According to r²SCAN, NpPO4 (P21/c) has an effective mass of holes in the b direction of 31 m_0 and a hole effective mass at 15° from the c axis of 34 m_0.